Computed values

| crystal | space group | case | theory | result |
|---|---|---|---|---|
| Cl1 Li1 | - | thin (110)-oriented layer, thickness ≈ 12 Å, Na substituted for the outermost Li | HSE06 | calculated band gap 4.29 eV |
| Hf6 N1 S1 | P-31c | - | r2SCAN | lattice constant a 5.706 Å; lattice constant c 10.81 Å |
| Cd2 Se4 Sn1 | I-4 | substitutional vanadium on the tin site, sublattice concentration 1/5 | r2SCAN | net spin moment of the cell 1 μB; largest spin moment on one atom 1.095 μB |
| Pd2 Sn1 Tb1(110) surface | Fm-3m | slab thickness = 4.7 Å | PBEsol+DMFT | largest lasting moment of a d shell in the paramagnet 0.011 μB; largest instantaneous moment of a d shell 0.713 μB; mass enhancement of the quasiparticles 1.008 |